{"formula": "Fr2S8U3", "sg": "C2/m, monoclinic", "xc": "r²SCAN+rVV10", "calculated least direct gap [eV]": 0.25, "calculated band gap with spin-orbit coupling [eV]": 0.18}
{"formula": "Rb2RhTe3O12", "sg": "R-3m", "xc": "r²SCAN", "largest spin moment within a sphere [μB]": 0.50}
{"formula": "YCr4Cm3O12", "sg": "Pm, monoclinic", "xc": "r²SCAN+U", "energy of formation [eV/atom]": -3.10}
{"formula": "AlSr12Zn6", "sg": "Im-3, cubic", "xc": "r²SCAN", "quadrupole coupling size (Zn) [MHz]": 10.7, "highest NQR line (Zn) [MHz]": 2.98, "field gradient Vzz (Al) [×10²¹ V/m²]": 0.00}